First-principles data

formula	symmetry	system	method	remark	result
amorphous InGaZnO_x (In/Ga/Zn molar ratio 2/2/1)	-	In atom (bonded to 6 O; 3.73 Å from the defect) at interstitial H (charge -1; as H on metal; nearest metals Ga at 1.7 Å, Zn at 1.7 Å, In at 3.0 Å, Ga at 3.0 Å and In at 3.2 Å)	HSE06 on r2SCAN geometries	such values missed their lab check, which had only other elements; a learned potential made the glass; usually not the lowest form at this charge; includes a lasting rearrangement of the glass	indium-115 quadrupolar coupling C_Q 204 MHz
Mo(110) (clean surface)	-	reaction Hf(NMe2)4 → Hf(NMe2)3* + NMe2* (Hf(NMe2)4 = tetrakis(dimethylamido)hafnium) at a full inhibitor layer of butylphosphonic acid (bound by BuPO3H2 → PC4H10O3* + ½ H2; 5.9 per nm²), 1.54 nm² periodic slab, gas held at 10 Pa	transition-state theory on optB88-vdW//r2SCAN+rVV10	not checked against measurements; a structure isn't fully relaxed; a surface atom is drawn up, over an unknown barrier; an inhibitor lifts off the surface, over an unknown barrier; from a constrained structure, not a true saddle; includes a rearrangement of the surface; its electronic state is in doubt; the final products' energy is unknown; the inhibitors move aside, over an unknown barrier; the top may be a constrained point on the way into the layer; with estimated vibrations	base-10 logarithm of the per-site net rate in s⁻¹ at 150 °C, assuming no competing reactions -70.0; base-10 logarithm of the per-site net rate in s⁻¹ at 250 °C, assuming no competing reactions -57.9; base-10 logarithm of the per-site net rate in s⁻¹ at 350 °C, assuming no competing reactions -49.5
zincblende GaAs	-	B on the Ga site neighboring a Ga vacancy defect, charge -3, Cs symmetry, local vibrational mode: the 2nd highest of 3	HSE06 at r2SCAN's lattice	-	harmonic frequency calculated in the 64-atom host supercell with one k-point 492 1/cm
vitreous SrTiO3	-	reaction Ti-O + H2O → Ti-OH + H-O of one molecule with one Ti-O bond, for cleavage of an individual 1.8 Å Ti–O bond chosen for a low-lying transition state, target Ti bearing 5 O, departing O shared by 1 Ti and 3 Sr at 100°, 100° and 106° to that bond	PBE0-D3(BJ) on r2SCAN+rVV10 geometries	not checked against measurements; a learned potential made the glass; other bonds change too; the search is unsure in glasses with a metal	ΔE(free molecule + empty glass → pre-reaction complex) -0.91 eV
(110) ZnF2	-	reaction Zn* + F* + Al(CH3)3(g) → Zn(CH3)* + AlF(CH3)2(g) at a top Zn atom (originally bonded to 5 F), 1.65 nm² surface cell	ωB97M-V//r2SCAN+rVV10	not checked against measurements	reaction energy of the ligand uptake step -0.01 eV
reactant complex of the gas-phase reaction RuCp2 + Si(OH)3(Si(OH)3) → Ru(Si(OH)3)Cp + Si(OH)3(cyclo[CHCHCHCHCH])	-	singlet; second reactant: a molecular model of an oxygen vacancy, which is an Si-Si bond; surface modeled: silica	ωB97X-D3(BJ)	-	relative entropy at 298 K and 1 bar (vs. separated reactants) -172.7 J/(mol K); Σq_Hirshfeld (atoms of reactant 1) 0.12 e
a-InGaZnO4 obtained at a quenching rate of 270 K ps⁻¹	-	O atom (bonded to 2 In, 1 Ga and 1 Zn; 3.39 Å from the defect) at an O vacancy holding one H (charge -1; as H on metal; the missing O was bonded to 2 In and 2 Zn; nearest metals Zn at 1.7 Å, Zn at 1.9 Å, In at 2.7 Å, In at 2.7 Å and Ga at 3.2 Å)	r²SCAN	not checked against measurements; a learned potential made the glass; metals trap two of the electrons, and in HSE06 such forms are almost never as stable as charge +1; includes a lasting rearrangement of the glass; without the cell's charged background, about 0.2 eV higher per unit of positive charge; with the core hole its sign may differ	O 1s XPS binding energy shift (initial-state approximation) referenced to the mean of all O sites in the defect-free film 0.11 eV; O 1s binding energy shift without final-state effects, relative to the same atom in the absence of the defect 0.13 eV
gas-phase ion-pair formation e⁻ + MoCpCl(CO)3 → MoCl(CO)3⁻ + Cp⁺ + e⁻	-	-	B2GP-PLYP-D3(BJ)//ωB97X-D3(BJ)	not checked against measurements	minimum energy thermochemically required for the reaction at 0 K 8.15 eV
OH-terminated amorphous HfO2 (6.7 OH nm⁻²)	-	HfCl4 adsorbed on a full inhibitor layer of acetic acid (bound by AcOH + OH* → C2H3O2* + H2O; 6.7 per nm²), 1.19 nm² supercell	transition-state theory on HSE06-D3(BJ)//r2SCAN+rVV10	not checked against measurements; one patch of a glass that a learned potential made; with estimated vibrations	Arrhenius activation energy for molecular desorption (250 °C) 1.56 eV; log10[k_des,mol (s⁻¹)] at 150 °C 0.0; log10[k_des,mol (s⁻¹)] at 250 °C 3.6; log10[k_des,mol (s⁻¹)] at 350 °C 6.0
amorphous SiO2 with 4.1 OH per nm²	-	reaction O-H* + butanal → O-(butanal·H)*, 1.45 nm² cell	r2SCAN+rVV10	one patch of a glass that a learned potential made; the slab has a lower form	r(H–O) for the bond formed, product structure 0.97 angstrom; r(C–O) for the bond formed, product structure 1.50 angstrom
WS2 (2H, freestanding monolayer, 4% biaxial tension) with C in place of one S atom	-	-	rev-vdW-DF2	-	q at EF = E_VBM + Eg/2 0.00 e
wurtzite CoO(0001) with 5.7 bridging OH per nm² (a model of cobalt's native oxide)	-	reaction [C2H3O2]* + Hf(NMe2)4 → NMe2* + [C2H3O2]Hf(NMe2)3* (Hf(NMe2)4 = tetrakis(dimethylamido)hafnium) at a full inhibitor layer of acetic acid (bound by AcOH + OH* → C2H3O2* + H2O; 5.7 per nm²), less one molecule per cell,, 1.40 nm² cell	r2SCAN+rVV10	not checked against measurements; other bonds change too	ΔE, separated reactants → adsorbed products -0.30 eV
monolayer WSe2 with an adsorbed Ir_4 cluster	-	lowest-energy isomer identified, without surface reaction	rev-vdW-DF2	the same calculation in r2SCAN+rVV10 missed its lab check; rests on an intact structure that is metastable against reacting with the surface	ΔE of fission into supported clusters of size 2 and 2 3.76 eV
the reaction B2* → 2 B* on Al-terminated θ-CuAl2(001)	-	-	optB88-vdW//rev-vdW-DF2	not checked against measurements	reaction energy at infinite separation of the adsorbed species 0.17 eV
Cu	Fm-3m, cubic	substitutional-interstitial Zr-O pair (Zr on the Cu site), 108-site cell, d_pair = 4.14 Å, 1 host neighbor in common, CN(O–Cu) = 6	r²SCAN	not checked against measurements	E_bind (> 0 attractive, < 0 repulsive) 0.049 eV
wurtzite GaN	P6_3mc, hexagonal	Ta interstitial, dopant-favourable growth limit, μ_Ta − μ_Ta(elemental) = -1.4 eV	r2SCAN with HSE06 band edges	a lower state may be missing; an unsure finite-size correction; the guest may have taken a host atom's site; not checked against measurements	formation energy (charge +4, Fermi level at VBM) 1.78 eV; formation energy (charge +3, Fermi level at VBM) 2.57 eV; formation energy ΔEf with the Fermi level at the center of the bandgap 7.39 eV
bare Ru(0001)	-	reaction [C5H7O2]* + RuCpEt(CO)2 → [C5H7O2]Ru(C5H5)Et(CO)* + CO (RuCpEt(CO)2 = dicarbonyl(cyclopentadienyl)(ethyl)ruthenium) at a full inhibitor layer of acetylacetone (enol) (bound by Hacac → C5H7O2* + ½ H2; 2.5 per nm²), less one molecule per cell,, 1.57 nm² cell, gas at 10 Pa	transition-state theory on rev-vdW-DF2//r2SCAN+rVV10	not checked against measurements; from a constrained structure, not a true saddle; with estimated vibrations	base-10 logarithm of the per-site net rate in s⁻¹ at 150 °C, assuming no competing reactions -11.1; base-10 logarithm of the per-site net rate in s⁻¹ at 250 °C, assuming no competing reactions -8.9; base-10 logarithm of the per-site net rate in s⁻¹ at 350 °C, assuming no competing reactions -7.5
the gas-phase dissociative electron attachment e⁻ + MgCl(NCO) → MgCl⁻ + NCO	-	-	r2SCAN-D4//ωB97X-D3(BJ)	not checked against measurements	minimum energy thermochemically required for the reaction at 0 K 3.16 eV
H-terminated Si(110) (apart from the reaction site)	-	band of the Si-H stretch of SiH bonded to three Si (2 modes per cell) at the reacting site before the step SiH3* → SiH* + H2(g) (at two bonded surface atoms (Ge-SiH3 and Ge-H)), cell area 1.3 nm²	PBEsol	-	intensity-weighted centroid of the harmonic frequencies 2084 1/cm
reaction [Cr(NH3)4(H2O)2]³⁺ ⇌ [Cr(NH3)4(OH)(H2O)]²⁺ + H⁺ in aqueous solution	-	-	PBE0-D3(BJ)/SMD//B3LYP-D4 with 12 explicit outer waters	the same calculation in ωB97M-V/SMD missed its lab check; the method's mean absolute error on like measurements is 2.2 log units	pKa value at 25 °C 1.4
interstitial H in amorphous In-Ga-Zn oxide (In:Ga:Zn = 1:2:1)	-	171-atom sample no. 6	HISS + transition-state theory with r2SCAN prefactors	a learned potential made the glass; the activation energy is too high, to judge by measurements	log10 of the defect diffusion coefficient in cm²/s for charge state +1 at 100 °C -19.4; log10 of the defect diffusion coefficient in cm²/s for charge state +1 at 200 °C -15.6; log10 of the defect diffusion coefficient in cm²/s for charge state +1 at 300 °C -13.1; log10 of the defect diffusion coefficient in cm²/s for charge state +1 at 400 °C -11.4
amorphous Al2O3 with 7.2 OH per nm²	-	reaction [C6H6N]* + MoOCl4 → Cl* + [C6H6N]MoOCl3 at a full inhibitor layer of aniline (bound by aniline + OH* → C6H6N* + H2O; 4.5 per nm²), less one molecule per cell,, 1.11 nm² cell, gas at 10 Pa	transition-state theory on r2SCAN+rVV10	not checked against measurements; from a constrained structure, not a true saddle; one patch of a glass that a learned potential made; the slab has a lower form; with estimated vibrations	base-10 logarithm of the per-site net rate in s⁻¹ at 250 °C, assuming no competing reactions 3.8; base-10 logarithm of the per-site net rate in s⁻¹ at 400 °C, assuming no competing reactions 3.1; base-10 logarithm of the per-site net rate in s⁻¹ at 550 °C, assuming no competing reactions 2.5
amorphous In-Ga-Zn oxide (In:Ga:Zn = 4:2:3)	-	In atom (bonded to 5 O at 2.02 to 2.25 Å), defect-free, quenched sample 3	LAK on r2SCAN geometries	such values missed their lab check, which had only other elements; a learned potential made the glass	indium-115 quadrupolar coupling C_Q 206 MHz
the sublimation Ru3(CO)12(s) → Ru3(CO)12(g)	-	molecular crystal, space group P21/c, 4 formula units per primitive cell	rev-vdW-DF2	this method missed its lab check on differences between like compounds; probably too high, as the crystal has no thermal expansion or disorder	entropy of sublimation at 298 K and 1 bar 269 J/(mol K)